First-principles data

formula  space group  case  method  result
Cs2MoBr6  Fm-3m  -  DFT (PBEsol)  density of states within about 0.4 eV of the Fermi level 0.416 states/eV per atom; spin polarisation near the Fermi level 99.40 %; largest spin moment on one atom 1.525 μB
Pd2 Ta1  Immm, #71  Pb substitutional on Pd, 1 in 18  r2SCAN+rVV10  density of states within about 0.4 eV of the Fermi level 0.510 states/eV per atom
Cr3Si-type triniobium aluminide  -  Re substitutional on Al, 1 in 8  r2SCAN meta-GGA  density of states within about 0.4 eV of the Fermi level 1.066 states/eV per atom
Cu1 Pd1 Sn4  Fmmm, #69  neutral Sn monovacancy, 24-atom cell  HISS  density of states within about 0.4 eV of the Fermi level 0.338 states/eV per atom